DFT results

r2SCAN on HSE06 geometries gives C on Si's site in alpha-quartz SiO2 [P3221] (charge +1, spin 1/2, about C1 symmetry, nucleus: Si with 4 O at 1.61 to 1.62 Å, 4.15 Å from the atom with the most spin) a net spin on the atom (in its Voronoi cell) of 0.000 electrons.

r2SCAN with semicore states gives a Ga atom (bonded to 5 O at 1.82 to 2.08 Å) in low-density a-InGaZnO<sub>4</sub> model with ρ = 4.75 g·cm⁻³ (defect-free, melt-quenched sample 4) (remark: such values missed their lab check; a learned potential made the glass) a quadrupole coupling C_Q of ⁷¹Ga of -19.9 MHz.